## B4 ZnO, substitutional Mg impurity at the Zn site complexed with a substitutional F impurity at the O site, charge +1, atom: O with 1 Mg at 1.94 Å and 3 Zn at 1.97 to 1.98 Å, 1.9 Å from the defect
HSE06 ΔSCF on r²SCAN geometries results
remark: such values missed their lab check
O 1s core-level binding energy shift from the defect-free crystal: 0.39 eV

## low-density amorphous InGaZnO4 (5.53 g/cm³), O atom (neighbours Ga at 1.88 Å (which has 4 O), In at 2.04 Å (4 O), In at 2.07 Å (5 O); 2.35 Å from the defect) at an O vacancy (charge +2; the missing O was bonded to 2 In and 1 Ga; nearest metals In at 2.1 Å, In at 2.5 Å, Ga at 2.6 Å, Ga at 3.2 Å and Zn at 3.6 Å)
r²SCAN ΔSCF results
remark: not checked against measurements; a learned potential made the glass; includes a lasting rearrangement of the glass; without the cell's charged background, about 0.2 eV higher per unit of positive charge
O 1s XPS binding energy shift vs. the mean over O atoms in the defect-free film: 0.57 eV

## amorphous In-Ga-Zn oxide (In:Ga:Zn = 5:1:3), O atom (neighbours Zn at 1.99 Å (which has 4 O), Zn at 1.99 Å (4 O), Ga at 2.05 Å (5 O), In at 2.10 Å (5 O)), defect-free, quenched sample 3
LAK ΔSCF on r²SCAN geometries results
remark: not checked against measurements; a learned potential made the glass
O 1s XPS binding energy shift vs. the mean over O atoms in the defect-free film: -0.08 eV

## SiO2 on Si(001) (model 4), O atom (bonded to 2 Si at 1.57 to 1.74 Å with an angle of 154°; 3.5 Å from the defect's centre; 4.7 Å into the amorphous SiO2 from the interface) at an O dangling bond (backed by one Si) (charge -1; 3.1 Å into the amorphous SiO2 from the interface) in a stack
r²SCAN ΔSCF on HSE06 geometries results
remark: atoms' shifts narrowly missed their lab check; one small model of the interface
O 1s core-level shift relative to the same atom in the defect-free structure: -2.29 eV

## (101) surface of α-cristobalite SiO2 with a single-silanol density of 4.9 nm⁻², O atom (in C6H20HfN3O3Zr; bonded to Zr and Hf) of the adsorbed product of the step Zr-O-H* + Hf(NMe2)4 → Zr-O-Hf(NMe2)3* + HNMe2 (earlier: ZrCl4 binds at O-H and loses Cl as HCl, then H2O replaces the grafted group's Cl with OH, releasing HCl (three times)), coverage 0.61 per nm²
r²SCAN ΔSCF on r²SCAN+rVV10 geometries results
remark: not checked against measurements; the product may have lower forms
ΔE_B(O 1s) relative to O bound to 2 H in H2O(g): -4.33 eV
initial-state term of ΔE_B(O 1s) relative to O attached to 2 H in H2O gas: -0.56 eV
screening contribution to the O 1s binding energy shift with respect to O bound to 2 H atoms in gaseous H2O: -3.77 eV

## a-HfO2/a-SiO2 stack, O atom (bonded to 2 Si at 1.71 to 1.77 Å and 1 Hf at 2.13 Å; 1.5 Å from the defect's centre; 0.7 Å into the amorphous SiO2 from the interface) at an O vacancy (charge +2; 0.3 Å into the amorphous HfO2 from the interface) in a stack
PBEsol ΔSCF on HSE06 geometries results
remark: atoms' shifts narrowly missed their lab check; one small model of the interface; includes a wider rearrangement of the stack; atoms move off their sites; includes this model's interface dipole
O 1s XPS peak shift toward higher binding energy from the average position inside the amorphous HfO2 before the defect is introduced: 3.46 eV
O 1s ΔBE (initial-state part, ref. mean BE inside a-HfO2 without the defect): 2.43 eV
screening contribution to the O 1s binding-energy shift with respect to the average inside the a-HfO2 without the defect: 1.03 eV

## amorphous InGaZnO_x (In/Ga/Zn molar ratio 3/2/1), O atom (neighbours In at 2.16 Å (which has 5 O), In at 2.17 Å (6 O), In at 2.28 Å (4 O), In at 2.59 Å (5 O); 3.4 Å from the defect) at an O vacancy (charge 0; the missing O was bonded to 2 In and 2 Ga; nearest metals In at 2.1 Å, In at 2.1 Å, Ga at 2.1 Å, Ga at 2.4 Å and In at 3.5 Å)
LAK ΔSCF on r²SCAN geometries results
remark: not checked against measurements; a learned potential made the glass
O 1s XPS binding energy shift vs. the mean over O atoms in the defect-free film: -1.25 eV

## beta-Ga2O3 (010) (clean surface), O atom (in C2H3O2; bonded to C, and to Ga of the surface; one of 2 alike) of reacted acetic acid (split into C2H3O2 (on Ga) and H (on O)), coverage 0.73 per nm²
PBEsol ΔSCF on r²SCAN+rVV10 geometries results
remark: not checked against measurements; the surface is metastable, as it has a lower form; other products may be lower
O 1s BE shift (reference: O attached to C in AcOH vapor): 0.31 eV

## SiO2 on Si0.75Ge0.25(001) strained to Si, O atom (bonded to 2 Si at 1.57 to 1.74 Å with an angle of 152°; 3.2 Å from the defect's centre; 2.2 Å into the amorphous SiO2 from the interface) at interstitial H (charge -1; 4.3 Å into the amorphous SiO2 from the interface) in a stack
r²SCAN ΔSCF on HSE06 geometries results
remark: atoms' shifts narrowly missed their lab check; one small model of the interface; the alloy is an ordered stand-in
O 1s core-level shift relative to the same atom in the defect-free structure: -2.20 eV

## β-Si3N4, Si vacancy defect complexed with a substitutional O impurity at the N site, charge -3, on the N site with 3 Si at 1.73 Å, atom: O with 2 Si at 1.62 to 1.63 Å, part of the defect
PBEsol ΔSCF on r²SCAN geometries results
remark: such values missed their lab check
O 1s core-level shift with respect to O_N in the +1 charge state: -3.75 eV

## amorphous In-Ga-Zn oxide (In:Ga:Zn = 4:1:1), O atom (of a hydroxyl; neighbours In at 2.12 Å (which has 5 O), In at 2.21 Å (6 O), Zn at 2.36 Å (5 O); H at 0.984 Å; 0.98 Å from the defect) at interstitial H (charge +1; as a hydroxyl; nearest metals Ga at 2.5 Å, In at 2.5 Å, In at 2.5 Å, Zn at 2.7 Å and In at 3.3 Å)
r²SCAN ΔSCF results
remark: a learned potential made the glass; without the cell's charged background, about 0.2 eV higher per unit of positive charge
O 1s XPS binding energy shift vs. the mean over O atoms in the defect-free film: 1.73 eV

## amorphous SiO2 on amorphous InGaZnO4, O atom (bonded to 1 Si at 1.64 Å and 2 In at 2.15 to 2.23 Å; 3.2 Å from the defect's centre; 0.1 Å into the amorphous InGaZnO4 from the interface) at an O vacancy with added N (charge +3; spin moment 2 μB; 0.2 Å into the amorphous InGaZnO4 from the interface) in a stack
HSE06 ΔSCF results
remark: atoms' shifts narrowly missed their lab check; one small model of the interface; the mean of any spin-split line; includes a wider rearrangement of the stack; atoms move off their sites
O 1s XPS peak shift toward higher binding energy from the average position inside the amorphous InGaZnO4 before the defect is introduced: 1.66 eV

## amorphous ZrO2 on amorphous Al2O3, O atom (bonded to 2 Al at 1.81 to 1.88 Å and 1 Zr at 2.22 Å; 4.4 Å from the defect's centre; 1.5 Å into the amorphous Al2O3 from the interface) at an O vacancy (charge +2; 0.6 Å into the amorphous ZrO2 from the interface) in a stack
r²SCAN ΔSCF on HSE06 geometries results
remark: atoms' shifts narrowly missed their lab check; one small model of the interface; includes a wider rearrangement of the stack
O 1s core-level shift relative to the same atom in the defect-free structure: 0.66 eV

## bixbyite In2O3 in Ia-3, O interstitial complexed with a substitutional Zr impurity at the In site, charge +1, on the In site with 6 O at 2.13 to 2.23 Å, atom: O with 1 O at 1.48 Å, 1 Zr at 2.09 Å and 1 In at 2.13 Å, part of the defect
HSE06 ΔSCF on r²SCAN geometries results
remark: such values missed their lab check
O 1s core-level binding energy shift from the defect-free crystal: 2.79 eV

## dimerized Si(100) (2×1) with a monolayer of F, one on each dimer atom, O atom (bonded to Mo, and to Si of the surface) of intact adsorbed MoO2Cl2, coverage 0.85 per nm²
r²SCAN ΔSCF on r²SCAN+rVV10 geometries results
remark: not checked against measurements; a bond of the surface opens; less sure, as electrons probably drifted into a level that the hole pulls down
O 1s BE shift (reference: O attached to Mo in MoO2Cl2 vapor): -1.55 eV
screening term in ΔE_B(O 1s) relative to Mo-bound O in MoO2Cl2(g): -1.84 eV

## α-Al2O3, substitutional Au impurity at the Al site, charge +2, atom: O with 3 Al at 1.88 to 2.01 Å and 1 Au at 1.98 Å, 2.0 Å from the defect
r²SCAN ΔSCF results
remark: such values missed their lab check; less sure, as charge may have moved towards the hole
O 1s core-level binding energy shift from the defect-free crystal: 1.28 eV
final-state contribution to the O 1s core-level shift relative to the perfect crystal: -1.02 eV

## clean W(110) surface, O atom (in C5MoO5; bonded to C, and to 2 W of the surface) of the adsorbed product of the step Mo(CO)6 → Mo(CO)5* + CO*, coverage 0.88 per nm²
r²SCAN ΔSCF on r²SCAN+rVV10 geometries results
remark: not checked against measurements; the product may have lower forms
O 1s XPS chemical shift (work function of the adsorbate-free surface added) from O bound to C in gas-phase molybdenum hexacarbonyl: -3.47 eV
initial-state part of the O 1s shift (relative to O bonded to C in gaseous hexacarbonylmolybdenum, after adding the adsorbate-free surface's work function): -0.45 eV
final-state (screening) part of the O 1s shift (relative to O bonded to C in gaseous hexacarbonylmolybdenum, after adding the adsorbate-free surface's work function): -3.02 eV

## α-quartz GeO2 in P3121, S on O's site, charge 0, atom: O with 2 Ge at 1.75 Å, 3.0 Å from the defect
PBEsol ΔSCF on r²SCAN geometries results
remark: such values missed their lab check
O 1s core-level binding energy shift from the defect-free crystal: -0.22 eV

## amorphous InGaZnO_x (In/Ga/Zn molar ratio 1/3/6), O atom (neighbours Zn at 1.93 Å (which has 4 O), Zn at 2.02 Å (5 O), Zn at 2.05 Å (4 O), In at 2.12 Å (5 O)), defect-free, quenched sample 3
r²SCAN ΔSCF results
remark: not checked against measurements; a learned potential made the glass
O 1s XPS binding energy shift vs. the mean over O atoms in the defect-free film: -0.83 eV

## amorphous InGaZnO_x (In/Ga/Zn molar ratio 1/3/2), O atom (of a hydroxyl; neighbours Zn at 1.91 Å (which has 5 O), In at 2.10 Å (5 O); H at 0.981 Å; 0.98 Å from the defect) at interstitial H (charge -1; as a hydroxyl; nearest metals Zn at 2.4 Å, In at 2.7 Å, Ga at 2.7 Å, Zn at 2.7 Å and In at 2.8 Å)
LAK ΔSCF on r²SCAN geometries results
remark: a learned potential made the glass; metals trap two of the electrons, and in HSE06 such forms are almost never as stable as charge +1; includes a lasting rearrangement of the glass; without the cell's charged background, about 0.2 eV higher per unit of positive charge
O 1s XPS binding energy shift vs. the mean over O atoms in the defect-free film: 0.20 eV

## Al2O3 on Al0.25Ga0.75N(0001), O atom (bonded to 3 Al at 1.80 to 1.89 Å; 2.6 Å from the defect's centre; 1.2 Å into the amorphous Al2O3 from the interface at the N face (000-1) of Al0.25Ga0.75N) at an O vacancy (charge +2; 2.9 Å into the amorphous Al2O3 from the interface at the N face (000-1) of Al0.25Ga0.75N) in a stack
PBEsol ΔSCF on HSE06 geometries results
remark: atoms' shifts narrowly missed their lab check; one small model of the interface; the glass has partly ordered; includes a wider rearrangement of the stack; atoms move off their sites
O 1s XPS peak shift toward higher binding energy from the average position inside the amorphous Al2O3 before the defect is introduced: 1.50 eV
O 1s ΔBE (initial-state part, ref. mean BE inside a-Al2O3 without the defect): 1.68 eV
screening contribution to the O 1s binding-energy shift with respect to the average inside the a-Al2O3 without the defect: -0.18 eV

## surface-hydroxylated m-HfO2(-111) (2.3 OH_t and 2.3 OH_br per nm²), O atom (in C2H7HfNO; bonded to H and Hf) of the adsorbed product of the step (O)2Hf(NMe2)2* + H2O → (O)2Hf(NMe2)(OH)* + HNMe2 (earlier: Hf(NMe2)4 binds at O-H and loses NMe2 as HNMe2, then the grafted group loses NMe2 as HNMe2 to another O-H), coverage 0.76 per nm²
PBEsol ΔSCF on r²SCAN+rVV10 geometries results
remark: not checked against measurements; the product may have lower forms
ΔE_B(O 1s) relative to O bound to 2 H in H2O(g): -3.25 eV

## amorphous InGaZnO_x (In/Ga/Zn molar ratio 2/1/1), O atom (of those within 4 Å) whose 1s level changes most at an O vacancy holding one H (charge +1)
r²SCAN ΔSCF results
remark: not checked against measurements; a learned potential made the glass; without the cell's charged background, about 0.2 eV higher per unit of positive charge; some sites include a lasting rearrangement of the glass
average O 1s binding energy shift of 20 sites with respect to the O average in the defect-free film: 0.29 eV
XPS binding-energy shift of O 1s from the oxygen average in the defect-free film (lowest value among 20 sites): -0.53 eV
O 1s binding energy minus its mean over O atoms in the defect-free film, highest of 20 sites: 0.87 eV
mean O 1s core-level binding-energy shift over the 4 sites bonded to 2 In, 1 Ga and 1 Zn (relative to the O mean in the defect-free film): 0.24 eV
mean O 1s binding-energy shift of the 3 sites coordinated by 2 In and 2 Zn, referenced to the mean for O in the defect-free film: 0.34 eV
mean O 1s binding-energy shift of the 4 sites coordinated by 3 In and 1 Ga, referenced to the mean for O in the defect-free film: 0.51 eV

## polar-oriented GaN with SiO2 overlayers, O atom (bonded to 1 H at 0.98 Å, 1 Si at 1.68 Å and 1 Ga at 1.92 Å; bonded to the added H; 2.9 Å into the amorphous SiO2 from the interface at the N face (000-1) of GaN) at interstitial H (charge +1; 3.6 Å into the amorphous SiO2 from the interface at the N face (000-1) of GaN) in a stack
HSE06 ΔSCF results
remark: atoms' shifts narrowly missed their lab check; one small model of the interface
O 1s core-level shift relative to the same atom in the defect-free structure: 3.55 eV

## a-GaZnO (Ga:Zn = 1:5), O atom (of those within 4 Å) whose 1s level changes most at an O vacancy (charge 0)
HSE06 ΔSCF on r²SCAN geometries results
remark: not checked against measurements; a learned potential made the glass
average O 1s binding energy shift of 8 sites with respect to the O average in the defect-free film: -0.30 eV
XPS binding-energy shift of O 1s from the oxygen average in the defect-free film (lowest value among 8 sites): -0.90 eV
O 1s binding energy minus its mean over O atoms in the defect-free film, highest of 8 sites: 0.33 eV
1σ of the O 1s CLS (N = 8 sites): 0.41 eV

## HfO2/In-terminated InP(001), O atom (bonded to 3 Hf at 2.10 to 2.21 Å; 5.5 Å into the amorphous HfO2 from the interface) in a stack
r²SCAN ΔSCF on HSE06 geometries results
remark: atoms' shifts narrowly missed their lab check; one small model of the interface
O 1s binding energy shift relative to the average inside the amorphous HfO2: -0.25 eV

## amorphous InGaZnO_x (In/Ga/Zn molar ratio 5/1/6), O atom (neighbours Zn at 1.96 Å (which has 4 O), Zn at 2.02 Å (4 O), In at 2.09 Å (4 O), Zn at 2.10 Å (4 O); 2.3 Å from the defect) at an O vacancy (charge 0; the missing O was bonded to 2 In and 2 Zn; nearest metals Zn at 2.1 Å, In at 2.3 Å, Zn at 2.3 Å, In at 2.5 Å and Zn at 2.9 Å)
LAK ΔSCF on r²SCAN geometries results
remark: not checked against measurements; a learned potential made the glass; it may ionize in a larger cell
O 1s XPS binding energy shift vs. the mean over O atoms in the defect-free film: 0.07 eV

## monoclinic HfO2(010) between TiN(001) electrodes, O atom (bonded to 3 Hf at 2.06 to 2.25 Å and 1 La at 2.38 Å; bonded to the added La; 4.4 Å into the monoclinic HfO2(010) from the electrode's outer plane) at La on Hf's site (2.8 Å into the monoclinic HfO2(010) from the electrode's outer plane) in a stack
LAK ΔSCF on r²SCAN geometries results
remark: atoms' shifts narrowly missed their lab check; one small model of the interface; the stack has a lower, rebuilt form
O 1s core-level shift relative to the same atom in the defect-free structure: -0.40 eV

## a-InZnO (In:Zn = 1:5), hydroxyl's O at interstitial H (charge +1)
LAK ΔSCF on r²SCAN geometries results
remark: a learned potential made the glass; without the cell's charged background, about 0.2 eV higher per unit of positive charge; most sites include a lasting rearrangement of the glass
average O 1s binding energy shift of 8 sites with respect to the O average in the defect-free film: 1.92 eV
XPS binding-energy shift of O 1s from the oxygen average in the defect-free film (lowest value among 8 sites): 1.44 eV
O 1s binding energy minus its mean over O atoms in the defect-free film, highest of 8 sites: 2.64 eV

## monoclinic ZrO2 in P21/c, O vacancy defect complexed with a substitutional Ge impurity at the Zr site, charge -2, on the O site with 3 Zr at 2.05 to 2.16 Å, atom: O with 1 Ge at 1.96 Å and 2 Zr at 2.02 to 2.14 Å, 2.0 Å from the defect
r²SCAN ΔSCF results
remark: such values missed their lab check
O 1s XPS chemical shift vs. the equivalent site in the defect-free crystal: -0.53 eV
O 1s binding energy minus its site-averaged value in the defect-free lattice: -0.76 eV
O 1s BE shift due to initial-state effects, relative to the same lattice site in the pristine bulk: -0.37 eV
final-state relaxation contribution to the O 1s BE shift from the perfect-lattice value at the same site: -0.16 eV

## hydroxylated hexagonal La2O3(0001) (10.0 OH/nm²), surface O atom (bonded to H and 2 La, and to Hf of the adsorbate; 0.1 Å above the adsorbate-free surface's top heavy atom) beside the adsorbed product of the step O-H* + Hf(NMe2)4 → O-Hf(NMe2)3* + HNMe2, coverage 0.83 per nm²
PBEsol ΔSCF on r²SCAN+rVV10 geometries results
remark: its lab check passed, but had no case like this; one of several forms of this termination; the surface is metastable, as it has a lower form; the substrate's O line converged slowly; the product may have lower forms; a little less sure, as it converged slowly
O 1s chemical shift referenced to the substrate's own O 1s line: 2.48 eV

## amorphous Al2O3 on amorphous InGaZn4O7, O atom (bonded to 1 H at 0.96 Å, 2 Zn at 1.97 to 2.08 Å and 1 In at 2.22 Å; bonded to the added H; 2.9 Å into the amorphous InGaZn4O7 from the interface) at Al on Zn's site with added H (charge +2; 2.2 Å into the amorphous InGaZn4O7 from the interface) in a stack
PBEsol ΔSCF on HSE06 geometries results
remark: atoms' shifts narrowly missed their lab check; one small model of the interface; includes a wider rearrangement of the stack
O 1s core-level shift relative to the same atom in the defect-free structure: 2.20 eV
initial-state O 1s binding energy shift relative to the same atom in the defect-free structure: 1.34 eV
final-state component of the O 1s CLS vs. the same atom in the defect-free cell: 0.86 eV